{"formula": "monoclinic Al7BN8", "sg": "Cm", "case": "Ir incorporated on the Al sublattice, ordered-alloy cell, site 4b, N coordination number 4, mean interatomic distance to these N atoms 1.90 Å", "xc": "r2SCAN", "nearest-neighbor Ir-N distance (charge state -4) [angstrom]": 2.11, "displacement of Ir from the lattice site in charge state -4 [angstrom]": 0.67}